First-principles data

## Ba3SrN2F2 in Cm, no. 8
DFT-r2SCAN results
maximum thickness-extensional electromechanical coupling k_t²: 12.0 %
d_33,max: 53.2 pC/N
maximum longitudinal piezoelectric stress coefficient: 1.93 C/m²
largest transverse piezoelectric stress coefficient e31,f of a film clamped in plane: 2.03 C/m²
piezoelectric voltage coefficient g_33 along the direction of its maximum: 120.6 mV m/N
maximum piezoelectric energy-harvesting FOM (e31,f)²/(ε_0ε_r): 9.6 GPa

## Ni3Be2Si3 in R3m, no. 160
a learned potential, on a structure that the potential relaxed and DFT didn't results
MLIP-relaxed volume (no DFT relaxation): 11.46 Å^3/atom
MLIP formation energy (MLIP-relaxed structure, no DFT relaxation): -0.390 eV/atom
MLIP energy above competing phases (MLIP-relaxed structure, no DFT relaxation): 32 meV per atom

## PaZrTc2 in Fm-3m, no. 225
r²SCAN, fully quasi-harmonic results
mean linear thermal expansion coefficient at 300 K within the full quasi-harmonic approximation (r2SCAN): 6.3 ppm/K

## CuSe2Br in P21/c, no. 14
r²SCAN+rVV10 results
ΔH_f: -0.24 eV/atom